DFT results

Crystal; Space group; Case; Method; Remark; Result
orthorhombic Ti2MnPt2CoAl2; C222; P-4m2 ordering; r2SCAN; -; "density of states within about 0.4 eV of the Fermi level 0.331 states/eV per atom; spin polarisation near the Fermi level 23.16 %; largest spin moment on one atom 1.666 μB"
orthorhombic MnFe8Pd2Ni; Pmm2; under uniaxial strain of +2.4% in the [001] direction; r2SCAN; -; "density of states within about 0.4 eV of the Fermi level 0.741 states/eV per atom; spin polarisation near the Fermi level -58.00 %; largest spin moment on one atom 3.206 μB"
trigonal W2Zr2Se3Te5; P3m1; same cell size and shape as W2Mo2Se3Te5; optB88-vdW; -; density of states within about 0.4 eV of the Fermi level 0.517 states/eV per atom
cubic MoGa12; Im-3; -; BEEF-vdW; -; density of states within about 0.4 eV of the Fermi level 0.352 states/eV per atom
TaPt4S6Se4; P3m1; -; BEEF-vdW; -; density of states within about 0.4 eV of the Fermi level 0.223 states/eV per atom
monoclinic Ti8C2N3; C2/m; -; TM; -; density of states within about 0.4 eV of the Fermi level 0.515 states/eV per atom
monoclinic La6GeTe3S2; C2/m; +2.4% strain along [010], no Poisson relaxation; r2SCAN+SOC; -; density of states within about 0.4 eV of the Fermi level 0.476 states/eV per atom
Ni11Si5; Pm-3m; -; MS-PBEl; -; density of states within about 0.4 eV of the Fermi level 0.568 states/eV per atom
AgSb2F12; P-1; +1.6% biaxial strain in the (001) plane; LDA; doubtful: the average over energy may be far from the value at the Fermi level itself, and can even change the other way; density of states within about 0.4 eV of the Fermi level 0.256 states/eV per atom
trigonal Sr3HfFeRuO9; P3m1; -; r2SCAN; -; "density of states within about 0.4 eV of the Fermi level 0.186 states/eV per atom; spin polarisation near the Fermi level -94.52 %; largest spin moment on one atom 1.639 μB"
PtPdSi; Pnma; -; vdW-DF3-opt1; -; density of states within about 0.4 eV of the Fermi level 0.186 states/eV per atom
orthorhombic Nb3WPt8; Immm; -; AM05; -; density of states within about 0.4 eV of the Fermi level 0.518 states/eV per atom
monoclinic TaPtSe4; C2/c; -; rev-vdW-DF2; doubtful: the cell's symmetry or starting geometry may have kept it from a lower structure; "density of states within about 0.4 eV of the Fermi level 0.497 states/eV per atom; energy relative to the P-3m1 order with 0% unlike pairs 84.55 meV/atom"
orthorhombic Zr3Ti2Si3; Cmcm; (100) plane strained biaxially by -0.5%; PBEsol; -; "density of states within about 0.4 eV of the Fermi level 0.841 states/eV per atom; energy relative to the unstrained cell 0.393 meV/atom; mean in-plane stress, positive in tension -0.786 GPa"
orthorhombic Sn3Se4; Pbam; -; PBEsol; -; density of states within about 0.4 eV of the Fermi level 0.160 states/eV per atom
tetragonal Nb6AlGa; P-4m2; -; PBEsol; -; density of states within about 0.4 eV of the Fermi level 1.227 states/eV per atom
trigonal Ge3Si2C; P3m1; (10-10) plane strained biaxially by -2%; PBEsol; -; "density of states within about 0.4 eV of the Fermi level 0.148 states/eV per atom; energy relative to the unstrained cell 9.524 meV/atom; mean in-plane stress, positive in tension -4.289 GPa"
orthorhombic Pt5Zn3; Pbam; same cell size and shape as Pt5Al3; BEEF-vdW; -; density of states within about 0.4 eV of the Fermi level 0.553 states/eV per atom
PtTi; Pnma; -; rVV10; -; density of states within about 0.4 eV of the Fermi level 0.902 states/eV per atom
Ni3PtPd3Al; C2/c; -; BEEF-vdW; -; "density of states within about 0.4 eV of the Fermi level 1.083 states/eV per atom; spin polarisation near the Fermi level -33.64 %; largest spin moment on one atom 0.491 μB"
hexagonal Hf2RuAl3; P63/mmc; under uniaxial strain of +2.4% in the [11-20] direction; r2SCAN; -; "density of states within about 0.4 eV of the Fermi level 0.682 states/eV per atom; energy relative to the unstrained cell 5.955 meV/atom; uniaxial stress, positive in tension 4.811 GPa"
Hf3TaS2Te5Se; Pm; +3% biaxial strain in the (010) plane, other dimensions held; MS-B86bl; -; density of states within about 0.4 eV of the Fermi level 0.394 states/eV per atom
MoNiB2; Pnma; -; SG4; -; density of states within about 0.4 eV of the Fermi level 0.286 states/eV per atom
rhombohedral HfZr7C4P; R3m; -; r2SCAN; -; "density of states within about 0.4 eV of the Fermi level 0.370 states/eV per atom; shear modulus (Hill average) 89.53 GPa; Young's modulus (Hill average) 220.7 GPa; elastic constant C11 314.1 GPa; elastic constant C12 73.22 GPa; elastic constant C13 68.47 GPa"